Calculated properties

LiCa3Zr3TaO12 (space group No. 4) by r2SCAN with the gap of HSE06, with independent particles => film's extinction coefficient k at 365 nm 0.00, film's refractive index n at 365 nm 2.10
Bi5In2O12 (space group C2/m) by r2SCAN => formation energy -1.3 eV per atom
Ta2AlC MAX phase (space group P63/mmc) by r2SCAN => formation energy -0.6 eV per atom
Co3Al2Si (space group No. 164) by r2SCAN => volume 11 Å³ per atom
ZrPdSb (013) (space group No. 62) by PBEsol => surface energy 1.4 J/m²
Sc5O2 (space group No. 15) by Meep, on r2SCAN => wire-grid extinction ratio at 365 nm 18.3 dB, wire-grid transmittance at 365 nm 64 %
Ti2ZnN (space group No. 63) by r2SCAN+rVV10 => width of the hyperbolic range of photon energy 0.00 eV, chroma C* 3, lightness L* 78, redness a* -1, yellowness b* 3, least plasma energy over polarisations 2.49 eV
δ-AuSn (space group P63/mmc), wavelength: 1550, thickness: 10 by r2SCAN, from the optical spectrum => plasma energy of the free electrons 7.57 eV
In4GeSe8 (space group No. 160) by HSEsol => formation energy -0.5 eV per atom
La2W3O12 (010) (space group No. 15) by r2SCAN => surface energy 0.5 J/m²
double perovskite Ba2MnMoO6 (space group No. 225) by r2SCAN+U (remark: without scattering by spins) => lattice thermal conductivity along a at 300 K by the Boltzmann equation in r2SCAN+U 3.61 W/(m K), lattice thermal conductivity along b at 300 K by the Boltzmann equation in r2SCAN+U 3.61 W/(m K), lattice thermal conductivity along c at 300 K by the Boltzmann equation in r2SCAN+U 3.61 W/(m K), lattice thermal conductivity in its best direction at 300 K by the Boltzmann equation in r2SCAN+U 3.61 W/(m K), mean lattice thermal conductivity with one isotope of each element at 300 K by the Boltzmann equation in r2SCAN+U 3.63 W/(m K)
Zn4Se3S (space group P-43m) by MPB, on r2SCAN with the gap of HSE06 => least pitch of two waveguides at 1550 nm 1706 nm